TiCu2Al (space group Fm-3m) (-3% uniaxial strain along [110]) was studied in DFT-PBEsol (remark: without LO-TO splitting), where its top optical phonon equals 320 cm-1.